## LaAsS in Pnma, orthorhombic
DFT (r2SCAN) results
bulk modulus: 76 GPa

## Ca₇BeNb₈F₄₈ in P1, triclinic
DFT (r2SCAN) results
bulk modulus: 8 GPa

## Re4IrN in P-6m2
DFT (r2SCAN) results
bulk modulus: 403 GPa

## MgGa₂GeN₄ in I-42m, tetragonal
DFT (r2SCAN) results
bulk modulus: 181 GPa

## Li₃Ga₃As₄O₁₂ in I-43d, cubic
DFT (r2SCAN) results
bulk modulus: 51 GPa

## VO₂F in C2/c, monoclinic
r2SCAN+U+rVV10 results
bulk modulus: 39 GPa

## CuHg₂AlSe₄ in I-4, tetragonal
r2SCAN+rVV10 results
bulk modulus: 63 GPa

## ScAlO₃ in P6₃/mmc, hexagonal
DFT (r2SCAN) results
bulk modulus: 213 GPa
expt.: ScAlO3 (orthorhombic perovskite, Pnma): bulk modulus = 232 GPa (298 K)

## Ac₃AgSiSe₇ in P6₃, hexagonal
r2SCAN+rVV10 results
bulk modulus: 56 GPa

## GaAsSe in Pnma, orthorhombic
DFT (r2SCAN) results
bulk modulus: 19 GPa

## MoGa₆Al₇Sb₆As₇N in R3, rhombohedral
r2SCAN+rVV10 results
bulk modulus: 69 GPa

## ZnSbO₃F in Cm, monoclinic
r2SCAN+rVV10 results
bulk modulus: 170 GPa

## Fe₂Pd₂PtAl in P2/m, monoclinic
DFT (r2SCAN) results
bulk modulus: 186 GPa

## Sr₇LaIr₄Ta₄O₂₄ in P1, triclinic
DFT (r2SCAN) results
bulk modulus: 186 GPa

## Sc₃Ta₂Pb₂B₈ in R-3m, rhombohedral
DFT (r2SCAN) results
bulk modulus: 136 GPa

## Pd₂GaSn₃ in R-3m, rhombohedral
DFT (r2SCAN) results
bulk modulus: 92 GPa